First-principles data

With DFT-PBEsol, we obtain for the band of the bend of SiH bonded to three Si (4 modes per cell) at the reacting site before the step Si-H* + HfCp(NMe2)3 → Si-Hf(C5H5)(NMe2)2* + HNMe2 on hydrogen-terminated silicon (100)-(2×1) with one hydrogen atom at each end of every dimer (in-plane cell area of 1.2 nm²) an intensity-weighted ⟨ν̃_harm⟩ of 582 cm⁻¹.

With RPBE at r2SCAN's lattice, we obtain for the C-Sn pair (C<sub>Si</sub>–Sn<sub>Si</sub>) in quartz (silica) (P3<sub>2</sub>21, No. 154) (charge 0, C1 symmetry, local vibrational mode: the 2nd highest of 5, in a phonon gap) (remark: its lab check passed, but had no case like this; the structure may be metastable in r2SCAN) a harmonic vibrational frequency of 960 cm⁻¹.